## hexagonal GaN, Be_Ga-v_Ga, charge -1, spin 3/2, about C1 symmetry, nucleus: Be with 4 N at 1.76 to 1.82 Å, part of the defect, 1.76 Å from the atom with the most spin
PBEsol on HSE06 geometries results
isotropic ⁹Be hyperfine coupling a: 1.23 MHz
axial ⁹Be hyperfine coupling b (A∥ = a + 2b): -0.34 MHz
quadrupole coupling eQVzz/h of ⁹Be: -0.17 MHz
net spin on the atom (in its Voronoi cell): -0.001 electrons

## wurtzite AlN, Be_Al-Y_Al, charge 0, spin 1/2, about C1 symmetry, nucleus: Be with 4 N at 1.79 to 1.83 Å, part of the defect, 1.83 Å from the atom with the most spin
PBEsol on HSE06 geometries results
isotropic ⁹Be hyperfine coupling a: 3.13 MHz
axial ⁹Be hyperfine coupling b (A∥ = a + 2b): -0.52 MHz
quadrupole coupling eQVzz/h of ⁹Be: 0.49 MHz
net spin on the atom (in its Voronoi cell): 0.002 electrons